formula	space group	case	theory	remark	result
Mg5Se4S	No. 71	(105) slab	r2SCAN	-	surface energy 0.40 J/m²
SnSb2Te3	No. 156	(01-13) slab	r²SCAN+rVV10	-	surface energy 0.44 J/m²
Hg2Ag	No. 139	-	r²SCAN+rVV10	-	formation energy 0.05 eV per atom
PbHg8	No. 139	-	r²SCAN+rVV10	with most of the surface rearranged	elongation of the equilibrium shape 1; flatness of the equilibrium shape 1.03; mean surface energy of the equilibrium shape 0.445 J/m²; formation energy of a 5 nm particle 0.095 eV per atom; sphericity of the equilibrium shape 0.93